formula & space group & functional & remark & E_mix (ref. HfPd3 and HfPt3, both Pm-3m) [meV atom⁻¹] \\
\hline
HfPd2Pt & P4/mmm, #123 & rSCAN & doubtful: it includes the strain energy of another functional's geometry & -24.70 \\
Hf2PdPt5 & I4/mmm, #139 & rSCAN & doubtful: it includes the strain energy of another functional's geometry & -16.08 \\